| Formula | Symmetry | Case | Method | Remark | Density of states within about 0.2 eV of the Fermi level [states/eV per atom] | Spin polarisation near the Fermi level [%] |
|---|---|---|---|---|---|---|
| NiCu2O3 | Pmmn | (010) slab, 9.3 Å slab | LDA | not the ground state | 0.873 | 0.58 |